monoclinic Ir₂TiY₂ (space group C2/c) / DFT-r2SCAN / electronic density of states at the Fermi level N(EF) 0.88 per eV per atom
tetragonal Ti₅Sb₈ (space group I4₁22) / DFT-r2SCAN / electronic density of states at the Fermi level N(EF) 0.45 per eV per atom